DFT results

Crystal, System, Method, Remark, Tilt of the tails from the surface normal [degrees]
(111) face of bare platinum, "ordered monolayer of the phosphonic acid C4H11O3P (R-PO(OH)2 → RPO3* + H2, R = butyl), 5 molecules per square nanometre, with 1 in the computational cell", rev-vdW-DF2, this kind of calculation missed its lab check; such tilts were far too large, 38
pristine NiAl(110), "ordered monolayer of the carboxylic acid C7H5F9O2 (R-COOH → RCOO* + ½ H2, R = 1H,1H,2H,2H-perfluorohexyl), 2.89 molecules per square nanometre, with 1 in the computational cell", rev-vdW-DF2, this kind of calculation missed its lab check; such tilts were far too large, 53